First-principles data

Calculations on GdCu18In9Ga8O36 [P-3m1] with r2SCAN meta-GGA (remark: the magnetic order is undecided) yield a total magnetic moment per atom of 0.10 μB per atom.
Calculations on KCu2ScAl2Si2O12 [P-1] with r2SCAN+U yield a total magnetic moment per atom of 0.00 μB per atom.
Calculations on Zr3Ni5Pd4 [Amm2] with r2SCAN meta-GGA yield a total magnetic moment per atom of 0.00 μB per atom.
With r2SCAN meta-GGA, we obtain for ordered LaGa0.5Al0.5O3 [R-3] a total magnetic moment per atom of 0.00 μB per atom.
With r2SCAN+rVV10, we obtain for K2SrO2 [P-3m1] a total magnetic moment per atom of 0.00 μB per atom.
With HSE06 hybrid DFT, we obtain for Ni2Cu2Zn3Sn [P63/mmc] a total magnetic moment per atom of 0.00 μB per atom.
Calculations on Bi2ZnO5 [Pbca] with r2SCAN meta-GGA yield a total magnetic moment per atom of 0.00 μB per atom.
Calculations on B2 AuCd with r2SCAN meta-GGA yield a total magnetic moment per atom of 0.00 μB per atom.
Calculations on Sc2CoIrSi2 [Pmc21] with r2SCAN meta-GGA (remark: the magnetic order is undecided) yield a total magnetic moment per atom of 0.00 μB per atom.
Calculations on Zn35OTe27S7 [P1] with HSEsol yield a total magnetic moment per atom of 0.00 μB per atom.
Calculations on LiAgCuMg4In2AlS10 [P1] with r2SCAN meta-GGA yield a total magnetic moment per atom of 0.00 μB per atom.
Calculations on Sc2Hf6Ga3C4Br [P-6m2] with r2SCAN meta-GGA yield a total magnetic moment per atom of 0.00 μB per atom.